crystal; space group; case; method; remark; result
BaLa2O4; Fd-3m; V_O defect; r2SCAN with HSE06 band edges; further charges may be stable; "E_ZPL (hole capture, initial charge +1) 2.66 eV; relaxation energy for hole capture in charge state +1 0.61 eV; average phonon energy for hole capture in charge state +1 50 meV; S (Huang–Rhys, lower bound) for h⁺ capture at q = +1 12.2; classical hole capture barrier (q = +1) 1.73 eV; luminescence band maximum for radiative capture of a hole by the defect with charge +1 2.05 eV"
Y-124 (Ba2YCu4O8); Cmmm; (110) slab, outermost layer CuO, subsurface O; DFT (r2SCAN); -; surface energy γ 1.04 J/m2